Computed values

Q: What does one-shot HSE06 on r²SCAN+rVV10 orbitals and geometries give for a free-standing (211) film of 5 cation layers cut from antipolar orthorhombic (Pbca) HfO2 (indexed on a 10.0 × 5.2 × 5.0 Å cell, at -1.5% biaxial strain, bare) (remark: not checked against measurements)?
A: The γ_surf (mean of both faces, relative to the equally strained crystal) is 1.1 J m-2, the excess energy over the strain-free bulk monoclinic polymorph (P21/c) is 392.4 meV per cation and the parent-crystal energy at the film's strain, referenced to the bulk monoclinic P21/c phase at zero strain is 81.1 meV per cation.

Q: What does r²SCAN+rVV10 give for a free-standing (111) slab of polar orthorhombic (Pca21) ZrO2 with 5 cation layers (polar direction c, 46 Å² surface cell with 1 H⁺ attached to the negative face and 1 F⁻ to the positive face) (remark: not checked against measurements)?
A: The γ_surf (mean of both faces, relative to the crystal and free HF at 0 K) is 1.1 J m-2, the total energy referenced to the bulk monoclinic (P21/c) crystal and isolated HF molecules at T = 0 K is 344.4 meV per cation, the energy of the parent bulk crystal relative to the bulk monoclinic (P21/c) phase is 34.8 meV per cation and the reaction energy relative to the bare film per pair of charges added to the surfaces, with uptake of HF (negative if favorable) is -2.882 eV.

Task: estimate the one-shot HSE06 on r²SCAN+rVV10 orbitals and geometries result for a freestanding (001)-oriented monoclinic Hf0.5Zr0.5O2 (P21/c) thin film with a thickness of 6 cation layers (Hf and Zr ordered in alternating planes, 2 × (O → NH) per face per 27 Å² surface cell) (remark: not checked against measurements).
Answer: γ_surf (mean of both faces, relative to the crystal and free NH3 and H2O at 0 K) 2.7 J m-2, energy above the monoclinic bulk (space group P21/c), with NH3 and H2O referenced to the free molecules at 0 K 745.7 meV per cation, energy of the parent bulk crystal relative to the bulk monoclinic (P21/c) phase 0.1 meV per cation and energy of reaction of the bare film with NH3 to release H2O, per O replaced by NH (exothermic if negative) 0.956 eV

Q: What does HSE06 on r²SCAN+rVV10 geometries give for an isolated TiO2(112) slab of 6 cation layers cleaved from bulk anatase (I41/amd) (with 1 NH in place of 1 O per face in a 29 Å² surface unit cell) (remark: not checked against measurements)?
A: The γ_surf (mean of both faces, relative to the crystal and free NH3 and H2O at 0 K) is 1.4 J m-2 and the energy of reaction of the bare film with NH3 to release H2O, per O replaced by NH (exothermic if negative) is 1.041 eV.